Computed values

Sc₂IrAg (Fm3̄m) / PBEsol+SOC / electronic DOS in a window of about ±0.2 eV centered on the Fermi energy: 0.580 states/eV per atom
Mg2Cd3S3Te2 (R3m) / r2SCAN+rVV10+SOC / theoretical Eg: 0.33 eV
MoPt (P4/mmm) / vdW-DF2 / electronic DOS in a window of about ±0.2 eV centered on the Fermi energy: 1.086 states/eV per atom / Fermi-surface average of vF: 3.898 10⁵ m/s
Li₃ReO₄ (I4̄2m), P = 5 GPa / LDA / theoretical Eg (direct): 0.505 eV
ZrOsIrAl (F4̄3m) / rSCAN / volume per atom: 15.6 Å3/atom
LaPdMnGe₂ (I4̄m2) / HSE06 / lowest ω_opt(Γ) (< 0 if imaginary): 81.79 cm-1
chalcopyrite MgSiP₂, under uniaxial strain of -1% in the [110] direction / SevenNet-0 (machine-learned potential) / E_strained − E_unstrained: 0.460 meV per atom / uniaxial normal stress (compression negative): -0.690 GPa
NdTeF (Cmme) / PBEsol / formation energy from the elements: -2.59 eV atom⁻¹
KAlSbH (R3m), +2% biaxial strain in the (0001) plane / PBEsol / static εr: 10.7
HfCuP (P6̄m2) / MACE-MPA-0 (machine-learned potential) / formation energy from the elements: -0.70 eV atom⁻¹
K₂UO₄ (I4/mmm) / PBEsol / theoretical Eg: 2.00 eV
Ti3Co2Ir3 (P-62m), -2.4% uniaxial strain along [0001] / PBEsol / electronic DOS in a window of about ±0.2 eV centered on the Fermi energy: 0.980 states/eV per atom / E_strained − E_unstrained: 6.407 meV per atom / uniaxial normal stress (compression negative): -6.233 GPa
CoAg₅ (P4/mmm) / r2SCAN / electronic DOS in a window of about ±0.2 eV centered on the Fermi energy: 0.395 states/eV per atom / spin polarization near the Fermi level: -31.61 % / maximum atom-resolved spin moment: 2.114 μ_B
CdLa₂SiO₆ (R3̄) / PBEsol / GH: 43.63 GPa / Young's modulus (Voigt–Reuss–Hill average): 120.0 GPa / C11: 249.6 GPa / C12: 130.2 GPa / C13: 104.9 GPa
NbMo3 (Immm), at 8 GPa / PET-OMAD-S (machine-learned potential) (remark: without LO-TO splitting) / top zone-centre optical mode: 276 cm-1
Cs₃AgTe (P6₃/m), under uniaxial strain of -1.5% in the [0001] direction / HSE06 / volume per atom: 50.0 Å3/atom